FeCoNi (P3m1), (11-20) surface, 6.0 Å film by GGA-PBE → E<sub>vac</sub> − E<sub>F</sub> 4.82 eV
RhAl (R-3m) by GGA-PBE → volume per atom 13.5 Å³ per atom
anti-ThCr2Si2-type BiGd<sub>2</sub>O<sub>2</sub>(101) surface, 3.7 Å slab by GGA-PBEsol → avg. NN distance r<sub>NN</sub> 2.361 Å, distance between the top and bottom atomic planes of the slab 2.046 Å, minimum nearest-neighbour distance 2.150 Å
NZP-type Ti<sub>4</sub>CaP<sub>6</sub>O<sub>24</sub>, neutral Ti monovacancy (site 1 of 2), 35-atom cell, μ<sub>i</sub> = μ<sub>i</sub>(pure element) by r²SCAN (remark: doubtful: it includes the strain energy of another functional's geometry) → defect formation enthalpy ΔH<sub>f</sub> 18.25 eV
LiAuSn intermetallic, slab model of the (10-10) surface, thickness ≈ 8 Å, Mg substituted for the outermost Sn by GGA-PBEsol → E<sub>vac</sub> − E<sub>F</sub> 3.52 eV
CaMn<sub>2</sub>Pb<sub>2</sub> intermetallic (No. 139) by GGA-PBE (remark: not the ground state) → density of states N(E) averaged over approximately E<sub>F</sub> ± 0.2 eV 0.777 states/eV per atom, spin polarization ratio near the Fermi energy -37.52 %, largest local magnetic moment (spin contribution) 3.746 μB
beryllium zinc cadmium oxide Be<sub>6</sub>ZnCdO<sub>8</sub> (No. 44) by vdW-DF → volume per atom 9.5 Å³ per atom
bismuth selenide Bi<sub>2</sub>Se (No. 164) by DFT-LDA (remark: doubtful) → density of states N(E) averaged over approximately E<sub>F</sub> ± 0.4 eV 0.550 states/eV per atom
Nb<sub>2</sub>Mo<sub>3</sub> intermetallic, slab model of the (100) surface, approx. thickness: 13 Å, orientation: {211} (parent cubic basis), substitution: W for outermost Mo by GGA-PBE → density of states N(E) averaged over approximately E<sub>F</sub> ± 0.2 eV 0.814 states/eV per atom
RbTlO (P4/nmm), (100) surface, 10.2 Å film by HSE06@PBE → calculated E<sub>g</sub> 1.05 eV
GaIn<sub>5</sub>As<sub>5</sub>P (No. 6) by MACE-MPA-0+D3(BJ) (machine-learned potential) → Voigt–Reuss–Hill shear modulus 22.60 GPa, modulus of elasticity (Hill average) 60.31 GPa, max. Γ phonon freq. (computed cell) 328.6 1/cm, In<sub>5</sub>GaP<sub>6</sub>–In<sub>5</sub>GaAs<sub>6</sub> mixing energy (Pm endmembers as reference) -3.223 meV atom⁻¹
BaAg<sub>2</sub>Ga intermetallic (No. 166), (11-20) surface plane, 6.9 Å slab by MACE-MPA-0 (machine-learned potential) → surface energy σ 0.57 J m-2
ZrOS (zirconium oxysulfide) (No. 198) by GGA-PBEsol → cell parameter a 5.677 Å, density 5.056 g cm⁻³, avg. NN distance r<sub>NN</sub> 2.241 Å, minimum nearest-neighbour distance 2.072 Å; vs lab value: a = 5.7 Å (cubic), density = 4.87 g/cm³ (cubic)
hafnium zirconium oxide HfZr<sub>3</sub>O<sub>8</sub> (No. 25), Y-for-Zr substitution (site 2 of 2), 1 out of 6 by r²SCAN → cell parameter a 3.640 Å, cell length b 7.259 Å, unit-cell edge length c 5.214 Å, average bond length at the dopant site (4 nearest neighbors) 2.264 Å, relative change in volume per atom 2.379 %
MoGeSi (No. 107) by DFT-LDA → lowest optical phonon frequency at Γ (imaginary shown as negative) 203.5 1/cm
PdNi7Ge4Si4 (Pm), In substituting for Ge (site 2 of 4), 25% In by GGA-PBE → density of states N(E) averaged over approximately E<sub>F</sub> ± 0.4 eV 0.313 states/eV per atom
Bi<sub>2</sub>Te<sub>3</sub> (bismuth telluride) (No. 166), nanosheet, thickness of 2 layers by HSE03 → CBM depth below vacuum 4.38 eV; vs lab value: Bi2Te3 (R-3m): electron affinity = 5.2 eV
Bi3Te2Se (P3m1), neutral Bi vacancy (site 3 of 6), 36-atom cell, from the pure elements by PBE+D3(BJ) (remark: doubtful) → defect formation enthalpy ΔH<sub>f</sub> 2.17 eV
inverse spinel magnesium gallate (No. 74), Zn-for-Ga substitution (4-fold site), 1 out of 16 by HSE06+D3(BJ) → calculated largest energy gap near the Fermi level 3.944 eV, calculated highest occupied to lowest unoccupied eigenvalue gap 0.246 eV, total spin magnetic moment of the cell 1 μB, largest local magnetic moment (spin contribution) 0.214 μB
tungsten molybdenum sulfide WMoS<sub>4</sub> (No. 187), Nb-for-Mo substitution, 1 out of 4 by rev-vdW-DF2 → cell parameter a 3.196 Å, unit-cell edge length c 12.19 Å, average bond length at the dopant site (6 nearest neighbors) 2.440 Å, relative change in volume per atom 0.251 %
hafnium zirconium carbide HfZrC (No. 31), (100) surface plane, 8.3 Å slab by DFT-LDA → surface energy σ 2.78 J m-2
FeB-type titanium monosilicide(010) surface (No. 62), 9.1 Å slab by GGA-PBEsol → E<sub>vac</sub> − E<sub>F</sub> 3.98 eV
ZrTiO<sub>4</sub> (zirconium titanate) (No. 4), (001) surface plane, 10.3 Å slab by PET-OMat-S (machine-learned potential) → surface energy σ 2.14 J m-2
europium cadmium arsenide EuCd<sub>2</sub>As<sub>2</sub> (No. 164), (0001) surface plane, 14.5 Å slab by GGA-PBE → E<sub>vac</sub> − E<sub>F</sub> 3.32 eV
ScTe<sub>2</sub>Sb<sub>3</sub>Se(11-20) surface (No. 160), 6.2 Å slab by GGA-PBE → E<sub>vac</sub> − E<sub>F</sub> 4.63 eV
NiAl<sub>2</sub> intermetallic (No. 12) by GGA-PBEsol → E<sub>form</sub> -0.38 eV atom⁻¹
InTe (indium monotelluride) (No. 225), (110) surface plane, 4.4 Å slab by DFT-LDA (remark: doubtful: it includes the strain energy of another functional's geometry) → surface energy σ 0.42 J m-2
SnGeO<sub>4</sub>(100) surface (No. 113), 7.0 Å slab by GGA-PBE → CBM depth below vacuum 6.33 eV
Ga3P2As (P3m1) by PET-OMat-S (machine-learned potential) → E<sub>form</sub> -0.38 eV atom⁻¹
GaIn<sub>3</sub>Sb<sub>2</sub>P<sub>2</sub> (No. 38) by GGA-PBEsol → Voigt–Reuss–Hill shear modulus 26.49 GPa, modulus of elasticity (Hill average) 68.36 GPa, max. Γ phonon freq. (computed cell) 300.7 1/cm, In<sub>3</sub>GaSb<sub>4</sub>–In<sub>3</sub>GaP<sub>4</sub> mixing energy (Amm2 endmembers as reference) 54.59 meV atom⁻¹, VRH Poisson's ratio 0.291, Vickers hardness predicted by an empirical model 3.999 GPa
tungsten molybdenum oxide WMoO<sub>6</sub> (No. 99), neutral W monovacancy, 32-atom supercell by GGA-PBEsol → total spin magnetic moment of the cell 4.001 μB, largest local magnetic moment (spin contribution) 1.191 μB
Cu<sub>6</sub>TeS<sub>2</sub>Se<sub>3</sub> (No. 156) by PBE+D3(BJ) → density of states N(E) averaged over approximately E<sub>F</sub> ± 0.4 eV 0.344 states/eV per atom